Calculated properties

With optB86b-vdW, we obtain for AgCuTa₂O₆ [R32] (+0.5% strain applied along the [0001] axis) (remark: doubtful: it includes the strain energy of another functional's geometry) an energy relative to the unstrained structure of 0.093 meV atom⁻¹.